Simulation summary

vdW-DF-C09 run on gallium orthoniobate (GaNbO4) (space group #63) (remark: doubtful) finished: electron effective mass m* = 0.82 m0
r2SCAN run on Cs5AuCl4 (space group #139) finished: electron effective mass m* = 0.47 m0
PBEsol run on Zn4Se2STe (space group #121) finished: electron effective mass m* = 0.10 m0
LDA run on Na2PbCl4 (space group Cmmm) finished: electron effective mass m* = 0.65 m0
PBEsol run on K2Li4PSb (space group #25) finished: electron effective mass m* = 0.27 m0
LDA run on GaAlAsSb (space group #156) finished: electron effective mass m* = 0.13 m0
BEEF-vdW run on Cu2ZnSiO4 (space group C2/m) finished: electron effective mass m* = 0.49 m0
HSE06+D3(BJ) run on ScSbSeTe2 (space group C2/m) finished: electron effective mass m* = 0.46 m0
HSE06 run on Ba2TlVO6 (space group I4/m) (remark: doubtful) finished: electron effective mass m* = 0.31 m0
LDA run on CaCdF2Cl2 (space group #10) finished: electron effective mass m* = 0.46 m0
PBEsol run on Mg2Cd2STe3 (space group #8) finished: electron effective mass m* = 0.14 m0
PBEsol run on NaScSTe (space group Cc) (remark: doubtful: it relaxed to a cell whose proportions differ from the given one's by over 8%) finished: electron effective mass m* = 0.71 m0